Calculated properties

| Compound | Symmetry | Case | Theory | Remark | Result |
|---|---|---|---|---|---|
| an extra Ir atom in amorphous Zn2SiO4 | - | charge -1, mean over cells' lowest sites | DFT (r2SCAN) | a learned potential made the glass | Bader charge of Ir -0.07 e; net spin moment 0.0 μB |
| aqueous cleavage of the Si-B bond of SiH2(OH)-BH3⁻ (a cluster model of boron-doped silicon) by HF2⁻ with NH4⁺ | - | 3 additional explicit water molecules, 1 M preassociated etchant, direct pathway without adduct formation | r2SCAN-D4/SMD//B3LYP-D4 | this method missed its lab check; no saddle was found, so a constrained structure stands in for it | Gibbs energy of the second transition state relative to the separated reactants (Si-F forms and Si-B breaks, 25 °C) 43.7 kJ/mol |
| single W adatom on Pd-substituted Ta(110) (Pd in 1/4 of the top layer) | - | - | transition-state theory on RPBE with r2SCAN+rVV10's prefactor | not checked against measurements; the added element's arrangement is assumed | rate per path of hopping in the easiest direction (25 °C) 3.3e-08 s⁻¹; rate per path of hopping in the easiest direction (100 °C) 0.00035 s⁻¹; rate per path of hopping in the easiest direction (250 °C) 14 s⁻¹; rate per path of hopping in the easiest direction (400 °C) 4900 s⁻¹ |
| amorphous GaZnO_x (Ga/Zn = 1/5) | - | O atom (bonded to 1 Ga and 3 Zn; 3.56 Å from the defect) at interstitial H (charge +1; as a hydroxyl; nearest metals Zn at 2.4 Å, Zn at 2.6 Å, Zn at 3.1 Å, Ga at 3.1 Å and Zn at 3.1 Å) | DFT (r2SCAN) | such values missed their lab check; a learned potential made the glass | quadrupole coupling C_Q of ¹⁷O 2.79 MHz; field-gradient asymmetry η 0.35 |
| tetragonal (P42/nmc) Hf0.5Zr0.5O2 with C on 3.12% of the anion sites and compensating vacancies on 3.12% of the O sites | - | stress-free, one quasi-random Hf16Zr16C2O60 cell | hybrid DFT (HSE06) | not checked against measurements; the tetragonal cell is distorted, and is tetragonal only on average | shortest edge of the pseudocubic cell 5.092 Å; middle edge of the pseudocubic cell 5.095 Å; longest edge of the pseudocubic cell 5.152 Å |
| Sb-for-Si substitution at the NiSi<sub>2</sub>(111)/3C-SiC(111) coincidence-lattice interface with Si/Si terminations | - | solute replacing Si, d = 2.5 Å from the interface plane, solute density 1/1.13 nm⁻², coincidence cell 9:13, twist 13.9°, ε(SiC) = 2.9%, 2.9% | DFT (r2SCAN) | not checked against measurements; an idealized interface, with no sites tried inside the SiC | segregation energy from a substitutional site in bulk NiSi2 (negative if bound) -0.19 eV |
| gaseous Ta(CH3)2Cl2I | - | - | ωB97X-D3(BJ) | - | dipole moment 1.09 D |
| amorphous Al2O3 with 7.2 OH per nm² | - | surface O atom (bonded to H and Al, and to Hf of the adsorbate; level with the adsorbate-free surface's top heavy atom) beside intact adsorbed Hf(OtBu)4, coverage 0.45 per nm² | HSE06 ΔSCF on r2SCAN+rVV10 geometries | its lab check passed, but had no case like this; one small patch, and a learned potential made the glass; the surface is metastable, as it has a lower form; partly dissociated, with a bond stretched by over 18%; a bond of the surface opens | core-level O 1s binding energy (from the vacuum level of the adsorbate-free surface, calibrated to one measured line) 537.13 eV; core-level O 1s binding-energy shift (relative to the substrate's own line) 1.14 eV |
| clean InP(110) surface | - | recoil ejection of P from the surface, kick 50° from the outward normal at a random open azimuth to the P atom with 3 P-In bonds to the surface, 0.01 Å below the highest atom, 1.47 nm² cell at 0 K, single trajectory after a 6.967 eV recoil | r2SCAN molecular dynamics | - | rise of the P (at 127.93 fs) 3.53 Å |
| SnF<sub>4</sub>(001) slab | - | reaction Sn(C2H5)* + F* + Zn(C2H5)2(g) → Sn(C2H5)2* + ZnF(C2H5)(g) at a top Sn atom (originally bonded to 6 F), periodic surface cell, 1.65 nm² in area | RPBE//r2SCAN+rVV10 | not checked against measurements; a state may be metastable | reaction energy of the ligand's uptake 1.04 eV |
| hydroxylated anatase TiO<sub>2</sub>(001) surface (4.7 terminal OH/nm²) | - | surface O atom (bonded to Ti, and to Ti of the adsorbate; 0.3 Å above the adsorbate-free surface's top heavy atom) beside the adsorbed product of the step O-Ti(OEt)3* + H2O → O-Ti(OH)(OEt)2* + EtOH (earlier: Ti(OEt)4 monomer binds at O-H and loses OEt as EtOH), adsorbed at a surface density of 0.78 × 10¹⁴ per cm² | HSE06 ΔSCF on r2SCAN+rVV10 geometries | its lab check passed, but had no case like this; the real surface's full reconstruction is left out; the product may have lower forms | core-level O 1s binding energy (from the vacuum level of the adsorbate-free surface, calibrated to one measured line) 535.39 eV; core-level O 1s binding-energy shift (relative to the substrate's own line) -0.36 eV |
| the reaction CH3OH* → CH2OH* + H* on Ir(211) precovered with 12.8 F per nm² | - | 1.09 nm² cell | optB88-vdW//rev-vdW-DF2 | not checked against measurements | reaction energy (each species adsorbed separately) 0.35 eV |
| Ge–Si oxidation by ClO⁻(aq) in SiGe modeled as the Ge(SiH<sub>3</sub>)<sub>2</sub>(OH)-SiH<sub>3</sub> cluster | - | multistep oxidation in 1 M etchant with 3 extra explicit solvent waters | ωB97M-V/SMD//B3LYP-D4 | this method missed its lab check; the change with temperature is unreliable; only the oxidant's O transfer was searched, and its Cl transfer may be much faster; ωB97M-V's barriers for Ge and SiGe are far above those from measured etch rates | Gibbs energy barrier at 80 °C (largest rise from the reactants or any minimum reached first) 50.8 kJ/mol; log10 of the Eyring rate per bond in s⁻¹ (80 °C, 1 mol/L of etchant) 5.4 |
| pristine (110) surface of rutile SnO<sub>2</sub> | - | ordered monolayer of the carboxylic acid C13H26O2 (R-COOH → RCOO* + H*, R = dodecyl, H* on a surface anion) | r2SCAN+rVV10 on rev-vdW-DF2 geometries | not checked against measurements; sensitive to the slab's thickness; a small difference, which magnifies errors | reaction energy per added molecule (on going from 2.33 to 3.11 per nm², negative if favourable) -2.9 eV |
| Gd substituting for Hf at the 180° domain wall on (110) in ferroelectric orthorhombic (Pca2_1) Hf<sub>0.5</sub>Zr<sub>0.5</sub>O<sub>2</sub> | - | tetragonal-reversed, polar-in-register wall, cations layered in alternating planes along c, charge -1, position (0, 0, 0) of the non-polar parent unit cell, one defect every 74 Å² of wall, wall advancing by O crossing the cation plane | r2SCAN+rVV10 | not checked against measurements; depends on the cell's width | barrier for the same area of wall without the defect 0.245 eV |
| one H atom on a free-standing trigonal prismatic (1H) WS<sub>2</sub> monolayer with one top-plane S atom removed | - | - | r2SCAN+rVV10 | barely checked against measurements | energy relative to an adatom on the pristine sheet (at its deepest site) -2.03 eV |
| tetragonal SrTiO<sub>3</sub> | I4/mcm | Os incorporated on the Ti sublattice, charge -1, spin 1/2, about C4h symmetry, nucleus: O with 2 Ti at 1.93 to 1.99 Å and 2 Sr at 2.68 to 2.69 Å, 4.46 Å from the atom with the most spin, mean of 4 alike | hybrid DFT (HSE06) | some of the distortion may be the host's own | isotropic ¹⁷O hyperfine coupling a -0.53 MHz; axial ¹⁷O hyperfine coupling b (A∥ = a + 2b) -0.59 MHz; quadrupole coupling eQVzz/h of ¹⁷O -1.11 MHz; field-gradient asymmetry η 0.09; net spin on the atom (in its Voronoi cell) 0.003 electrons; net p spin on the atom (in its PAW sphere) 0.002 electrons |
| Ge(111), with one H on each top Ge atom | - | etch step (*Ge)2GeF2 + H2O(g) → (*Ge)GeF2(OH) + *GeH (H2O breaking the Ge-Ge back bond; once the site has reacted with 1 HF), 1.25 nm² cell | RPBE//r2SCAN+rVV10 | r2SCAN+rVV10 missed its lab check on barriers | activation barrier (from the adsorbed state) 1.56 eV; transition-state energy (relative to the separated reactants) 1.56 eV; reverse barrier 0.95 eV |
| the aqueous cleavage of the Si-Si bond of SiH(NH2)2-SiH3 (a cluster model of silicon-rich nitride) by HF | - | 3 further explicit waters, etchant at 1 mol/L, associative path | ωB97M-V/SMD//B3LYP-D4 | this method missed its lab check | electronic energy of the reactant complex relative to the separated reactants -53.4 kJ/mol; electronic energy of the first transition state relative to the separated reactants (Si-F forms) -52.8 kJ/mol; electronic energy of the first intermediate relative to the separated reactants (adduct) -110.2 kJ/mol; electronic energy of the second transition state relative to the separated reactants (2 H transfers) -52.9 kJ/mol; electronic energy of the second intermediate relative to the separated reactants (adduct) -61.8 kJ/mol; electronic energy of the third transition state relative to the separated reactants (Si-O forms) -56.7 kJ/mol |
| interstitial Sb in amorphous Ru<sub>50</sub>Ti<sub>50</sub> | - | largest interstitial voids as initial sites, relaxed, arithmetic mean over sites | DFT (r2SCAN) | this method missed its lab check; a learned potential made the glass; single hops understate the barrier to diffusion | barrier of the easiest single hop 0.89 eV |
| polar o-HfO<sub>2</sub> co-doped on the cation sublattice with Ba (6.25%) and Ta (12.5%) | - | stress-free, single Hf<sub>26</sub>Ta<sub>4</sub>Ba<sub>2</sub>O<sub>64</sub> special quasirandom structure, collective polarization reversal through the nonpolar tetragonal intermediate | r2SCAN+rVV10 | the tetragonal structure is no minimum here, so the path may pass by others | volume per cation site (at the transition state) 34.16 Å³; calculated band gap (at the transition state) 3.76 eV |
| cubic Al | Fm-3m | complex of a single vacancy and interstitial H | DFT (r2SCAN) | not checked against measurements | formation energy relative to that of H's most stable site 0.30 eV |
| TiAlN2 | I41/amd | interstitial P, most stable site, P taken from PH3 with release of H2 | RPBE on rescaled r2SCAN geometries | not checked against measurements; the small cell strains the interstitial, raising its energy | solution energy (without zero-point energy) 7.07 eV; solution energy (with zero-point energy from r2SCAN) 6.93 eV |
| VN | P-6m2 | Ir migration by the vacancy mechanism, on N's site, paired with a vacancy of N | optB86b-vdW on r2SCAN geometries | not checked against measurements; an upper bound; activation energies built on it missed their lab check | migration barrier (in all three dimensions) 3.79 eV; top of the highest hop in which the guest moves (above the lowest guest-vacancy pair) 1.16 eV |